DFT results

| Compound | Symmetry | Case | Theory | Remark | Result |
|---|---|---|---|---|---|
| PtCuAl4 | R-3m | Al-site Ge (4-fold site), site fraction 1/16 | PET-OMAD-S (machine-learned potential) | - | ΔE_sub 0.46 eV |
| La2B3C | Amm2 | - | DFT-r2SCAN | doubtful: the cell and its end members may not have kept one structure | mixing enthalpy with respect to I4/mmm LaC2 and I4/mmm LaB2 -38.08 meV atom⁻¹ |